Computed values

With r²SCAN with spin–orbit coupling, we obtain for LiPb2B5O10 in P21/m, #11 a spin splitting ΔEVB of 0.00 meV, a valence-band spin-splitting constant of 0.00 eV Å, a conduction band spin-splitting energy of 0.00 meV and a spin-splitting coefficient αCB of 0.00 eV Å.
Calculations on Rb2Ni2PoO6 in C2/m, #12 with r²SCAN+U yield an electron occupation of the 2p subshell per oxygen atom of 5.1 and a normalized first moment of the occupied O 2p projected density of states about the VBM of -2.39 eV.